Calculated properties

Formula	Symmetry	Method	Remark	Formation energy per atom [eV atom⁻¹]	experiment
Pb2TiSiO6	P4/mmm	GGA-PBEsol	doubtful: it includes the strain energy of another functional's geometry	-2.20	-
orthorhombic W$_{3}$ZrS$_{6}$Se$_{2}$	Imm2	PBE+D3(BJ)	-	-0.92	-
monoclinic Ga$_{3}$AlN$_{4}$	Cm	LDA	-	-1.04	-
trigonal HfTiPtSe$_{6}$	P3m1	vdW-DF	doubtful: it includes the strain energy of another functional's geometry	-0.88	-
trigonal AlLuO$_{3}$	P3m1	GGA-PBEsol	-	-3.23	-
TlGaAl2Sb4	P-4m2	r²SCAN	-	-0.15	-
monoclinic Pt$_{8}$GeSi$_{3}$	Pm	r²SCAN	doubtful: it includes the strain energy of another functional's geometry	-0.57	-
InSn	P63/mmc	r²SCAN	doubtful: it includes the strain energy of another functional's geometry	0.12	-
tetragonal HZO	P$\bar{4}$m2	LDA	doubtful: it includes the strain energy of another functional's geometry	-3.92	-
TiNbO4	R-3m	GGA-PBEsol	-	-2.70	-
rhombohedral Ag$_{3}$Cu$_{3}$Sn$_{2}$	R3m	GGA-PBE	-	0.07	-
ZnHgSTe	P3m1	optB88-vdW	doubtful: it includes the strain energy of another functional's geometry	-0.35	-
GeSb2S4	I-4m2	r²SCAN+rVV10	doubtful: it includes the strain energy of another functional's geometry	-0.22	-
Mn3TeO6	R-3	TPSS	not the ground state; doubtful: it includes the strain energy of another functional's geometry	-1.33	-
orthorhombic MnFePd$_{3}$Ni$_{3}$	Pmm2	GGA-PBEsol	-	-0.07	-
trigonal WReS$_{3}$Se	P3m1	PBE+D3(BJ)	-	-0.55	-
orthorhombic AgCuSnBi	Pmm2	r²SCAN+D3(BJ)	doubtful: it includes the strain energy of another functional's geometry	0.12	-
orthorhombic Hf$_{3}$ZrO$_{8}$	Cmmm	SevenNet-l3i5 (machine-learned potential)	-	-3.42	-
trigonal niobium tantalum rhenium sulfide (NbTa2ReS8)	P3m1, trigonal	LDA	doubtful: it includes the strain energy of another functional's geometry	-1.05	-
hexagonal NbWCo$_{6}$	P$\bar{6}$m2	GGA-PBEsol	-	-0.15	-
tetragonal LaYAl$_{2}$O$_{6}$	I$\bar{4}$2m	GGA-PBEsol	-	-3.37	-
CuFeRh2F12	P-1	AM05	doubtful: it includes the strain energy of another functional's geometry	-1.66	-
monoclinic In$_{5}$P$_{3}$Sb$_{2}$	Cm	GGA-PBEsol	-	-0.12	-
β-LiAg	Pm$\bar{3}$m	MACE-MPA-0 (machine-learned potential)	-	-0.23	-
ZrWNbC3	P3m1	PET-OMAD-S (machine-learned potential)	-	-0.52	-
tetragonal Nb$_{8}$Ni$_{2}$SiSb	P422	PET-OMat-S (machine-learned potential)	-	-0.17	-
cubic rubidium hexaiodostannate	-	r²SCAN	-	-1.17	-
rhombohedral indium oxide	-	GGA-PBE	-	-1.54	formation enthalpy -925.92 kJ/mol, or -1.9193 eV/atom (α, 298 K)
BiRuAl2O6	R3	GGA-PBEsol	-	-1.89	-
rhombohedral silicon carbide	R$\bar{3}$m	PET-MAD-S 1.6 (machine-learned potential)	doubtful: it includes the strain energy of another functional's geometry	0.52	SiC (β, cubic, F-43m): formation enthalpy -65.3 kJ/mol (298 K)
Hf5SnN6	C2/m	LDA	doubtful: it includes the strain energy of another functional's geometry	-1.84	-
M'-lutetium tantalate	-	SCAN	doubtful: it includes the strain energy of another functional's geometry	-3.55	-